Computed values

Calculations on ε-FeO(OH) with r2SCAN+U yield a mean Fe spin magnetic moment including the spin polarization it induces of 5 Bohr magnetons.
Calculations on EuGa2Al2 (space group I4/mmm, no. 139) with r2SCAN+U yield a mean Eu spin magnetic moment including the spin polarization it induces of 7.1 Bohr magnetons.
Calculations on Ni2VGe (space group P4/mmm) with r2SCAN meta-GGA yield a mean V spin magnetic moment including the spin polarization it induces of 2.44 Bohr magnetons.
With r2SCAN+U, we obtain for EuI3 (space group Cmcm) a mean Eu spin magnetic moment including the spin polarization it induces of 6.26 Bohr magnetons.